| Crystal | Space group | Case | Theory | Surface formation energy [J/m²] |
|---|---|---|---|---|
| cubic In1 Ni1 Pd2 | Fm-3m, no. 225 | (1 1 0) facet, spin polarisation off | DFT-PBEsol | 1.48 |